[HSE06 hybrid DFT] Zn₅Hf₄Ca in P4/mmm, #123: D(E) averaged from about 0.2 eV below to about 0.2 eV above E_F = 0.248 states/eV per atom
[mBEEF] Sc3BiTe2, (001) film, about 12 Å thick (on the ordered crystal's own axes), with Se for the outermost Te: D(E) averaged from about 0.2 eV below to about 0.2 eV above E_F = 0.823 states/eV per atom
[TM] RhCa₂ in I4/mcm, #140, (100) surface plane, 10.4 Å thick layer: D(E) averaged from about 0.2 eV below to about 0.2 eV above E_F = 0.558 states/eV per atom
[r2SCAN meta-GGA] Mn₂BaGe₂ in I4/mmm, #139, (100) surface plane, 6.0 Å thick layer: D(E) averaged from about 0.2 eV below to about 0.2 eV above E_F = 0.526 states/eV per atom, spin polarisation near the Fermi level = -26.12 %, maximum atom-resolved spin moment = 3.082 μ_B
[vdW-DF3-opt2] Al₂CuTi₃ in P2/m, #10, (001) surface plane, 20.5 Å thick layer: D(E) averaged from about 0.2 eV below to about 0.2 eV above E_F = 1.104 states/eV per atom
[HISS] TiTa2W2Mo4 in C2/m, (100) surface, 6.4 Å film: D(E) averaged from about 0.2 eV below to about 0.2 eV above E_F = 0.528 states/eV per atom
[BEEF-vdW] Ga₃InCu in P2₁/m, #11, (010) surface plane, 3.9 Å thick layer (remark: doubtful): D(E) averaged from about 0.2 eV below to about 0.2 eV above E_F = 0.344 states/eV per atom
[DFT-LDA] InCuAu₂ in I4/mmm, #139, (100) surface plane, 4.2 Å thick layer: D(E) averaged from about 0.2 eV below to about 0.2 eV above E_F = 0.384 states/eV per atom
[HISS+SOC] titanium diselenide in R3̄m, #166: D(E) averaged from about 0.2 eV below to about 0.2 eV above E_F = 0.059 states/eV per atom
[MS1] chromium diphosphide in C2/m, #12, (100) surface plane, 14.1 Å thick layer: D(E) averaged from about 0.2 eV below to about 0.2 eV above E_F = 0.310 states/eV per atom
[DFT-LDA] Ga₄Mg₂Ca₃ in C2/m, #12, (010) surface plane, 9.0 Å thick layer: D(E) averaged from about 0.2 eV below to about 0.2 eV above E_F = 0.571 states/eV per atom
[HSEsol] InZr₃ in P6₃/mmc, #194, (101̄0) surface plane, 10.8 Å thick layer: D(E) averaged from about 0.2 eV below to about 0.2 eV above E_F = 0.735 states/eV per atom
[DFT (PBEsol)] TaBa₂O₄ in I4/mmm, #139, (001) surface plane, 19.9 Å thick layer: D(E) averaged from about 0.2 eV below to about 0.2 eV above E_F = 0.349 states/eV per atom
[DFT (PBEsol)] americium oxychloride in P4/nmm, #129 (remark: doubtful): D(E) averaged from about 0.2 eV below to about 0.2 eV above E_F = 1.595 states/eV per atom, spin polarisation near the Fermi level = 100 %
[r2SCAN+rVV10] PdFeTe2 in P-3m1, (11-20) surface, 8.0 Å film: D(E) averaged from about 0.2 eV below to about 0.2 eV above E_F = 0.727 states/eV per atom, spin polarisation near the Fermi level = 29.30 %, maximum atom-resolved spin moment = 3.292 μ_B
[MS-B86bl] AlAuCa in P4/nmm, #129, (100) surface plane, 15.0 Å thick layer (remark: doubtful): D(E) averaged from about 0.2 eV below to about 0.2 eV above E_F = 0.578 states/eV per atom
[DFT (PBEsol)] TiNb in P4/nmm, (110) surface, 9.2 Å film: D(E) averaged from about 0.2 eV below to about 0.2 eV above E_F = 1.662 states/eV per atom
[DFT-LDA] Ta3In in P4/mmm: D(E) averaged from about 0.2 eV below to about 0.2 eV above E_F = 0.574 states/eV per atom, mean Fermi velocity ⟨v_F⟩ = 3.532 10⁵ m/s
[r2SCAN+SOC] Zn₄RhZr₅ in P4/mmm, #123: D(E) averaged from about 0.2 eV below to about 0.2 eV above E_F = 0.472 states/eV per atom
[TASK] Zr3CuAl3Si2 in P-62m, (10-10) surface, 17.4 Å film: D(E) averaged from about 0.2 eV below to about 0.2 eV above E_F = 0.410 states/eV per atom
[r2SCAN meta-GGA] IrV₉ in C2/m, #12, (110) surface plane, 7.9 Å thick layer: D(E) averaged from about 0.2 eV below to about 0.2 eV above E_F = 1.265 states/eV per atom
[r2SCAN meta-GGA] In₈Mg in I4/mmm, #139, (001) surface plane, 4.9 Å thick layer: D(E) averaged from about 0.2 eV below to about 0.2 eV above E_F = 0.628 states/eV per atom
[HSE12] magnesium germanide in P6̄2m, #189, (101̄0) surface plane, 6.2 Å thick layer (remark: doubtful): D(E) averaged from about 0.2 eV below to about 0.2 eV above E_F = 0.436 states/eV per atom
[HSE06 hybrid DFT] MnHf₄ in I4/m, #87: D(E) averaged from about 0.2 eV below to about 0.2 eV above E_F = 0.639 states/eV per atom